{"formula": "CaGdPd", "sg": "P-62m", "xc": "DFT (PBE)", "largest local moment [μB]": 7.11, "μ_0M_s [T]": 1.10, "magnitude of the spin polarisation P at the Fermi energy [%]": 15, "energy change from FM to the most stable non-FM ordering [meV per magnetic atom]": 3}